Computed values

At the r2SCAN+rVV10 level, one H2 molecule in Na2Si2O5 glass (at one cell's bottleneck, in a ring of 3 Na, 3 Si and 6 O atoms, centred 0.63 Å from the nearest atom of the undisturbed glass, closest contact H to O 1.94 Å) (remark: not checked against measurements; a learned potential made the glass; bonds of the glass change; the top is approximate, as no saddle converged) shows a barrier to permeation (highest point of the easiest path through the glass, relative to the free gas) of 0.79 eV, a barrier to diffusion (highest point of the easiest path through the glass, relative to the lowest site) of 0.96 eV and a zero-point correction to the barrier to permeation of 0.14 eV.

According to r2SCAN+rVV10, one Kr atom in ZrSiO4 glass (at one cell's bottleneck, in a ring of 2 Zr, 4 Si and 6 O atoms, centred 1.66 Å from the nearest atom of the undisturbed glass, closest contact Kr to O 2.57 Å) (remark: not checked against measurements; a learned potential made the glass; bonds of the glass change) has a barrier to permeation (highest point of the easiest path through the glass, relative to the free gas) of 4.28 eV, a barrier to diffusion (highest point of the easiest path through the glass, relative to the lowest site) of 3.45 eV and a zero-point correction to the barrier to permeation of 0.02 eV.

At the rev-vdW-DF2 on r2SCAN+rVV10 geometries level, one N2 molecule in B-doped silica glass with B/Si = 4/15 (simulated as Si30B8O72) (at one cell's bottleneck, in a ring of 6 Si, 2 B and 8 O atoms, centred 2.04 Å from the nearest atom of the undisturbed glass, closest contact N to O 2.47 Å) (remark: not checked against measurements; the glass is a bond-switching model) shows a barrier to permeation (highest point of the easiest path through the glass, relative to the free gas) of 1.14 eV and a barrier to diffusion (highest point of the easiest path through the glass, relative to the lowest site) of 1.43 eV.

At the r2SCAN+rVV10 level, one triplet O2 molecule in amorphous Al3O3N (at one cell's bottleneck, centred 1.4 Å from the nearest atom of the undisturbed glass, closest contact O to Al 2.03 Å) (remark: not checked against measurements; a learned potential made the glass; bonds of the glass change; the search can miss sites where the gas takes an electron or reacts; for the intact gas, which may also react with the glass; the gas reacts beyond the saddle; the gas is partly an ion, which semilocal DFT favours; some of the gas's spin passes to the glass) shows a barrier to permeation (highest point of the easiest path through the glass, relative to the free gas) of 4.18 eV and a zero-point correction to the barrier to permeation of 0.05 eV.

At the PBE0-D3(BJ) on r2SCAN+rVV10 geometries level, one NO molecule in OSG (SiCOH) with one methyl group per Si atom (modeled as Si22C22O33H66) (remark: not checked against measurements; the glass is a bond-switching model; the search can miss sites where the gas takes an electron or reacts; in some cells the gas only turns or shifts at the saddle, or the barrier is only a lower bound for its path, or a lower path may be missing, or what the saddle joins is unconfirmed, or the top is approximate, as no saddle converged, or one of the path's saddles is unconfirmed, so the barrier may be too low) shows a barrier to permeation (highest point of the easiest path through the glass, relative to the free gas, median over 5 cells) of 0.19 eV and a barrier to diffusion (highest point of the easiest path through the glass, relative to the lowest site, median over 5 cells) of 0.39 eV.

According to PBE0-D3(BJ) on r2SCAN+rVV10 geometries, one Ne atom in MgAl2O4 glass (at one cell's bottleneck, in a ring of 4 Al, 1 Mg and 5 O atoms, centred 1.38 Å from the nearest atom of the undisturbed glass, closest contact Ne to O 2.18 Å) (remark: not checked against measurements; a learned potential made the glass; bonds of the glass change) has a barrier to permeation (highest point of the easiest path through the glass, relative to the free gas) of 2.70 eV and a barrier to diffusion (highest point of the easiest path through the glass, relative to the lowest site) of 2.05 eV.

According to r2SCAN+rVV10, one triplet O2 molecule in amorphous Al2O3 (at one cell's bottleneck, centred 1.2 Å from the nearest atom of the undisturbed glass, closest contact O to Al 2.02 Å) (remark: not checked against measurements; a learned potential made the glass; bonds of the glass change; the search can miss sites where the gas takes an electron or reacts; for the intact gas, which may also react with the glass; what the saddle joins is unconfirmed; the barrier is only a lower bound for its path; the gas is partly an ion, which semilocal DFT favours; some of the gas's spin passes to the glass; a lower path may be missing) has a barrier to permeation (highest point of the easiest path through the glass, relative to the free gas) of 4.39 eV, a barrier to diffusion (highest point of the easiest path through the glass, relative to the lowest site) of 3.37 eV and a zero-point correction to the barrier to permeation of 0.05 eV.

At the PBE0-D3(BJ) on r2SCAN+rVV10 geometries level, one N2 molecule in amorphous Zr2Al2O7 (remark: not checked against measurements; a learned potential made the glass; for the intact gas, which may also react with the glass; in some cells the gas is partly an ion, which semilocal DFT favours, or one of the path's saddles is unconfirmed, so the barrier may be too low, or a lower path may be missing, or the barrier is only a lower bound for its path) shows a barrier to permeation (highest point of the easiest path through the glass, relative to the free gas, median over 5 cells) of 5.11 eV and a barrier to diffusion (highest point of the easiest path through the glass, relative to the lowest site, median over 5 cells) of 3.75 eV.

According to r2SCAN+rVV10, one He atom in amorphous In2O3 (at one cell's bottleneck, in a ring of 3 In and 3 O atoms, centred 1.84 Å from the nearest atom of the undisturbed glass, closest contact He to O 1.99 Å) (remark: not checked against measurements; a learned potential made the glass; bonds of the glass change) has a barrier to permeation (highest point of the easiest path through the glass, relative to the free gas) of 1.88 eV, a barrier to diffusion (highest point of the easiest path through the glass, relative to the lowest site) of 1.42 eV and a zero-point correction to the barrier to permeation of 0.10 eV.

At the r2SCAN+rVV10 level, one Ar atom in Y2O3 glass (at one cell's bottleneck, in a ring of 5 Y and 5 O atoms, centred 1.61 Å from the nearest atom of the undisturbed glass, closest contact Ar to O 2.66 Å) (remark: not checked against measurements; a learned potential made the glass; bonds of the glass change; one of the path's saddles is unconfirmed, so the barrier may be too low; a lower path may be missing) shows a barrier to permeation (highest point of the easiest path through the glass, relative to the free gas) of 3.67 eV, a barrier to diffusion (highest point of the easiest path through the glass, relative to the lowest site) of 2.43 eV and a zero-point correction to the barrier to permeation of 0.03 eV.

According to r2SCAN on r2SCAN+rVV10 geometries, one Ar atom in silicon-rich hydrogenated amorphous silicon nitride (SiN:H) with 13% H (modelled as Si52N56H16) (at one cell's bottleneck, in a ring of 8 Si and 5 N atoms, centred 1.39 Å from the nearest atom of the undisturbed glass, closest contact Ar to H 2.13 Å) (remark: not checked against measurements; the glass is a bond-switching model) has a barrier to permeation (highest point of the easiest path through the glass, relative to the free gas) of 3.59 eV and a barrier to diffusion (highest point of the easiest path through the glass, relative to the lowest site) of 3.34 eV.

According to rev-vdW-DF2 on r2SCAN+rVV10 geometries, one Ne atom in amorphous Y2Si2O7 (at one cell's bottleneck, in a ring of 2 Y, 2 Si and 4 O atoms, centred 1.51 Å from the nearest atom of the undisturbed glass, closest contact Ne to O 2.22 Å) (remark: not checked against measurements; a learned potential made the glass; bonds of the glass change) has a barrier to permeation (highest point of the easiest path through the glass, relative to the free gas) of 2.12 eV and a barrier to diffusion (highest point of the easiest path through the glass, relative to the lowest site) of 2.01 eV.

According to r2SCAN on r2SCAN+rVV10 geometries, one Ar atom in amorphous SiO_x (x = 1.5) in a supercell of composition Si44O66 (at one cell's bottleneck, in a ring of 7 Si and 5 O atoms, centred 1.96 Å from the nearest atom of the undisturbed glass, closest contact Ar to O 2.54 Å) (remark: not checked against measurements; the glass is a bond-switching model) has a barrier to permeation (highest point of the easiest path through the glass, relative to the free gas) of 1.86 eV and a barrier to diffusion (highest point of the easiest path through the glass, relative to the lowest site) of 1.91 eV.

At the r2SCAN on r2SCAN+rVV10 geometries level, one H2 molecule in Sc2O3 glass (at one cell's bottleneck, in a ring of 4 Sc and 4 O atoms, centred 1.6 Å from the nearest atom of the undisturbed glass, closest contact H to O 1.69 Å) (remark: not checked against measurements; a learned potential made the glass; for the intact gas, which may also react with the glass; the top is approximate, as no saddle converged) shows a barrier to permeation (highest point of the easiest path through the glass, relative to the free gas) of 1.59 eV and a barrier to diffusion (highest point of the easiest path through the glass, relative to the lowest site) of 1.06 eV.

According to PBE0-D3(BJ) on r2SCAN+rVV10 geometries, one NH3 molecule in CH2-bridged OSG (SiCOH) with CH2 at 25% of the bridging sites (modeled as Si32C16O48H32) (at one cell's bottleneck, in a ring of 10 Si, 3 C and 7 O atoms, centred 2.07 Å from the nearest atom of the undisturbed glass, closest contact H to O 1.94 Å) (remark: not checked against measurements; the glass is a bond-switching model) has a barrier to permeation (highest point of the easiest path through the glass, relative to the free gas) of 0.29 eV and a barrier to diffusion (highest point of the easiest path through the glass, relative to the lowest site) of 0.78 eV.